Compound; Space group; System; Theory; Volume per atom [Å^3/atom]
VNi₂Co₂Ge; P3m1; under 5 GPa; DFT-PBEsol; 10.8
Al₂CuAg; P3̄m1; -; PET-OMAD-S (machine-learned potential); 16.8